When TiO2 (structure type: anatase) (biaxially strained (001) film, ε = -3%, space group I41/amd) is calculated with r²SCAN+rVV10 (remark: not checked against measurements), the strain energy relative to the unstrained cell is 57.1 meV per formula unit and the average in-plane stress σ_avg (> 0 for tension) is -8.8 GPa.